{"compound": "aqueous cleavage of the Si-Si bond of SiH-Si at a corner of a ten-atom cage cut from silicon and capped with H, as on a (111) face (a cluster model of silicon) by water", "system": "microsolvated by 3 additional waters, in pure water, associative channel", "method": "ωB97M-V/SMD//B3LYP-D4", "remark": "this method missed its lab check", "ΔG of the reactant complex vs. separated reactants (25 °C) [kJ/mol]": 21.2, "Gibbs energy change from the separated reactants to the first intermediate (adduct) at 25 °C [kJ/mol]": 117.9, "ΔG_TS2 (Si-Si breaking, T = 25 °C, relative to the free reactants) [kJ/mol]": 139.7, "free energy of intermediate 2, with the bond cleaved and a new group on the centre, relative to the isolated reactants at 25 °C [kJ/mol]": 131.2, "ΔG of the product complex vs. separated reactants (25 °C) [kJ/mol]": -21.0}
{"compound": "aqueous cleavage of the Si-O bond of Si(OH)3-OAl(OH)3⁻ (a cluster model of a silicate of Al) by water", "system": "microsolvated by 3 additional waters, in pure water, associative channel", "method": "ωB97M-V/SMD//B3LYP-D4", "remark": "this method missed its lab check; includes the metal's uptake of water; the metal may hold too few waters; forms with a further bridge, which can be much lower, were left out", "ΔG of the reactant complex vs. separated reactants (25 °C) [kJ/mol]": -0.2, "ΔG_TS1 vs. isolated reactants (Si–O bond making plus 2 H transfers, T = 25 °C) [kJ/mol]": 109.5, "relative Gibbs energy of the intermediate adduct (25 °C, separated reactants taken as zero) [kJ/mol]": 59.0, "free energy of the second transition state (Si–O bond breaking) relative to the isolated reactants at 25 °C [kJ/mol]": 60.0, "ΔG of the product complex vs. separated reactants (25 °C) [kJ/mol]": 20.6}
{"compound": "breaking of the In-O bond in [In(OH)3-OSi(OH)3]⁻ (a model cluster for indium silicate) by HCl in aqueous solution", "system": "reactants plus 3 explicit H2O, preformed etchant complex conc. 1 M, incoming group attaches to the metal first", "method": "r2SCAN-D4/SMD//B3LYP-D4", "remark": "this method missed its lab check; includes the metal's uptake of water; the metal may hold too few waters; forms with a further bridge, which can be much lower, were left out", "ΔG of the reactant complex vs. separated reactants (25 °C) [kJ/mol]": -54.0, "G(TS1) − G(separated reactants) for In–Cl formation at 25 °C [kJ/mol]": -45.6, "G_rel of the 1st intermediate (intact bond, new metal-bound group other than H2O, T = 25 °C, referenced to separated reactants) [kJ/mol]": -72.5, "Gibbs energy ΔG at 25 °C of transition state 2 (2 hydrogen transfers) referenced to infinitely separated reactants [kJ/mol]": -50.1, "Gibbs energy of the 2nd intermediate with respect to the infinitely separated reactants at 25 °C (bond retained, new group other than water coordinated to the metal) [kJ/mol]": -62.9, "relative Gibbs energy of TS3 (In-O scission, 25 °C, separated reactants = 0) [kJ/mol]": -53.3}
{"compound": "reaction in which Br2 in water oxidizes the indium–arsenic bond of the InAs model cluster InCl2(H2O)-AsH2", "system": "oxidation in a single elementary step, 1 molar etchant, 3 more waters included explicitly", "method": "PBE0-D3(BJ)/SMD//B3LYP-D4", "remark": "this method missed its lab check; includes the metal's uptake of water; the metal may hold too few waters", "ΔG of the reactant complex vs. separated reactants (25 °C) [kJ/mol]": 8.2, "ΔG of the product complex vs. separated reactants (25 °C) [kJ/mol]": -182.8}
{"compound": "the aqueous cleavage of the Ti-O bond of Ti(OH)2F-OTi(OH)3 (a cluster model of TiO2) by water", "system": "3 further explicit waters, in pure water, hydrolysis", "method": "ωB97M-V/C-PCM//B3LYP-D4", "remark": "this method missed its lab check; includes the metal's uptake of water; the metal may hold too few waters; forms with a further bridge, which can be much lower, were left out", "ΔG of the reactant complex vs. separated reactants (25 °C) [kJ/mol]": -6.6, "activation free energy ΔG‡ for breaking the Ti-O bond at 25 °C (referenced to infinitely separated reactants) [kJ/mol]": 36.6, "ΔG of the product complex vs. separated reactants (25 °C) [kJ/mol]": 36.4}
{"compound": "Y–O hydrolysis (cluster: YCl2(H2O)-OY(OH)2(H2O), model for: Y2O3, reagent and solvent: water)", "system": "model with 3 extra explicit waters, bond hydrolysis in pure water", "method": "LC-ωPBE-D3(BJ)/SMD//B3LYP-D4", "remark": "this method missed its lab check; includes the metal's uptake of water; the metal may hold too few waters; forms with a further bridge, which can be much lower, were left out", "ΔG of the reactant complex vs. separated reactants (25 °C) [kJ/mol]": -83.8, "activation free energy ΔG‡ for breaking the Y-O bond at 25 °C (referenced to infinitely separated reactants) [kJ/mol]": -48.1, "ΔG of the product complex vs. separated reactants (25 °C) [kJ/mol]": -69.4}
{"compound": "Zn-O bond cleavage in Zn(OH)(H2O)2-OZn(OH)(H2O)2 (a cluster model for In, Ga, Zn or Sn oxides such as IGZO or ITO) by HF2⁻ in aqueous solution", "system": "3 added explicit waters, c(etchant) = 1 mol/L, via initial addition of the new group to the metal", "method": "r2SCAN-D4/SMD//B3LYP-D4", "remark": "this method missed its lab check; includes the metal's uptake of water; the metal may hold too few waters; forms with a further bridge, which can be much lower, were left out", "ΔG of the reactant complex vs. separated reactants (25 °C) [kJ/mol]": -40.0, "G(TS1) − G(separated reactants) for Zn–F formation at 25 °C [kJ/mol]": -27.6, "ΔG(INT) relative to isolated reactants (bond unbroken, new metal-bound group other than H₂O, T = 25 °C) [kJ/mol]": -46.6, "Gibbs energy of the second transition state relative to the separated reactants (Zn-O forms and Zn-O breaks, 25 °C) [kJ/mol]": -2.3, "ΔG of the product complex vs. separated reactants (25 °C) [kJ/mol]": -32.3}
{"compound": "aqueous hydrolysis of the Si–O bond in the Al silicate model cluster Si(OH)3-OAl(OH)2(H2O) with the assistance of H3PO4", "system": "3 extra explicit H2O, [etchant] = 1 M, associative pathway", "method": "LC-ωPBE-D3(BJ)/SMD//B3LYP-D4", "remark": "this method missed its lab check; includes the metal's uptake of water; the metal may hold too few waters; forms with a further bridge, which can be much lower, were left out", "ΔG of the reactant complex vs. separated reactants (25 °C) [kJ/mol]": -20.7, "G(TS1) − G(separated reactants) for Si–O formation at 25 °C [kJ/mol]": 43.0, "Gibbs energy change from the separated reactants to the first intermediate (adduct) at 25 °C [kJ/mol]": 39.9, "ΔG(separated reactants → adduct Int2) at 25 °C [kJ/mol]": 48.1, "free energy of the H-transfer transition state TS3 relative to the isolated reactants at 25 °C [kJ/mol]": 48.5, "relative Gibbs energy of intermediate 3 (adduct, 25 °C, separated reactants = 0) [kJ/mol]": 49.3}